Calculated properties

wurtzite CdTe (P63mc)
functional: r2SCAN meta-GGA
band edge's slope at 300 K (valence edge at a fixed lattice): 0.19 meV/K
band edge's zero point shift (valence edge at a fixed lattice): 21 meV
band edge's shift at 300 K (valence edge at a fixed lattice): 67 meV

Sb2AsS2 (C2/m)
functional: r2SCAN meta-GGA
band edge's slope at 300 K (conduction edge at a fixed lattice): -0.27 meV/K
band edge's zero point shift (conduction edge at a fixed lattice): -37 meV
band edge's shift at 300 K (conduction edge at a fixed lattice): -101 meV

MgBe2Se3 (Cc)
functional: r2SCAN meta-GGA
band edge's slope at 300 K (conduction edge at a fixed lattice): -0.17 meV/K
band edge's zero point shift (conduction edge at a fixed lattice): -68 meV
band edge's shift at 300 K (conduction edge at a fixed lattice): -95 meV

zincblende ZnS
functional: r2SCAN meta-GGA
band edge's slope at 300 K (conduction edge at a fixed lattice): -0.26 meV/K
band edge's zero point shift (conduction edge at a fixed lattice): -49 meV
band edge's shift at 300 K (conduction edge at a fixed lattice): -104 meV

Ag2BeGeS4 (I-4)
functional: r2SCAN meta-GGA
band edge's slope at 300 K (valence edge at a fixed lattice): 0.08 meV/K
band edge's zero point shift (valence edge at a fixed lattice): 53 meV
band edge's shift at 300 K (valence edge at a fixed lattice): 58 meV

BaSbF5 (Pbcm)
functional: r2SCAN meta-GGA
band edge's slope at 300 K (valence edge at a fixed lattice): 0.86 meV/K
band edge's zero point shift (valence edge at a fixed lattice): 396 meV
band edge's shift at 300 K (valence edge at a fixed lattice): 538 meV

MgCdTe2 (R3m)
functional: r2SCAN meta-GGA
band edge's slope at 300 K (valence edge at a fixed lattice): 0.30 meV/K
band edge's zero point shift (valence edge at a fixed lattice): 36 meV
band edge's shift at 300 K (valence edge at a fixed lattice): 108 meV